Simulation summary

According to PBEsol on rescaled r2SCAN geometries, one He atom captured by the W monovacancy in tungsten carbide (WC) (space group P-6m2, #187) (He with 6 C and 8 W neighbors) (remark: not checked against measurements) has a binding energy Eb between the vacancy and the He interstitial (zero-point vibrations omitted, positive if binding is favourable) of 3.98 eV and a trapping energy of interstitial helium at the vacancy (positive if trapping is favourable, including r2SCAN zero-point energy) of 4.01 eV.
According to DFT (r2SCAN), one He atom captured by the N monovacancy in tantalum nitride (TaN) (space group P-62m, #189) (He with 3 Ta and 1 N neighbors) (remark: not checked against measurements) has a binding energy Eb between the vacancy and the He interstitial (zero-point vibrations omitted, positive if binding is favourable) of 1.10 eV and an Eb of interstitial He to the vacancy (with ZPE, Eb > 0 for attraction) of 1.07 eV.
According to DFT (r2SCAN), the bound vacancy–helium pair in tungsten (W) (space group Pm-3n, #223) (energetically most favorable W site, He adjacent to 14 W) (remark: not checked against measurements) has a binding energy Eb between the vacancy and the He interstitial (zero-point vibrations omitted, positive if binding is favourable) of 3.96 eV and an Eb of interstitial He to the vacancy (with ZPE, Eb > 0 for attraction) of 3.97 eV.
At the DFT (r2SCAN) level, one He atom captured by the Ir monovacancy in AlIr (space group Pm-3m, #221) (He with 8 Al and 6 Ir neighbors) (remark: not checked against measurements; the real crystal is probably full of vacancies, unlike this ideal one) shows a binding energy Eb between the vacancy and the He interstitial (zero-point vibrations omitted, positive if binding is favourable) of 4.30 eV and an Eb of interstitial He to the vacancy (with ZPE, Eb > 0 for attraction) of 4.34 eV.
At the PBEsol on rescaled r2SCAN geometries level, one He atom captured by the Ni monovacancy in nickel monoaluminide (NiAl) (space group Pm-3m, #221) (He with 8 Al and 6 Ni neighbors) (remark: not checked against measurements) shows a binding energy Eb between the vacancy and the He interstitial (zero-point vibrations omitted, positive if binding is favourable) of 2.94 eV and a trapping energy of interstitial helium at the vacancy (positive if trapping is favourable, including r2SCAN zero-point energy) of 2.93 eV.